First-principles data

PBEsol gives a neutral Cd-site vacancy in chalcopyrite CdGeAs₂ (supercell of 32 atoms) a theoretical HOMO-LUMO energy gap ΔEHL of 0.000 eV.
LDA gives Cd substituting for Al in In2AlAs2Sb in P3m1 (1 in 4) a theoretical HOMO-LUMO energy gap ΔEHL of 0.000 eV.
PBE predicts that substitutional P on the Te site (next to 3 Mo) in ordered W₀.₅Mo₀.₅Te₂ in P-6m2, #187 (1 in every 16 substituted) (remark: doubtful: the moment doesn't fit the electron count, so bands are partly filled on this k-mesh) has a theoretical HOMO-LUMO energy gap ΔEHL of 0.000 eV.
rev-vdW-DF2 gives substitutional Te on the Se site (site 1 of 3) in ordered Hf₀.₅Zr₀.₅S₀.₅Se₁.₅ in P3m1, #156 (1 in every 12 substituted) a theoretical HOMO-LUMO energy gap ΔEHL of 0.030 eV.
rVV10 predicts that Ge substituting for Sb in Bi3SbSeTe5 in P1 (1 in 4) has a theoretical HOMO-LUMO energy gap ΔEHL of 0.000 eV.
PBEsol gives substitutional O on the N site (site 3 of 5) in Al1 B3 Ga1 N5 in R3m, #160 (5% O-doped) a theoretical HOMO-LUMO energy gap ΔEHL of 0.017 eV.
PBE0@PBE gives a neutral Cl vacancy in Ca3PCl3 in Pm-3m (28-atom cell) a theoretical HOMO-LUMO energy gap ΔEHL of 1.863 eV and a largest local spin magnetic moment μ_spin of 0.022 μB.
GFN1-xTB (tight binding) gives ordered Si₀.₁₂₅Ge₀.₈₇₅ in P3m1, #156 a theoretical HOMO-LUMO energy gap ΔEHL of 0.089 eV.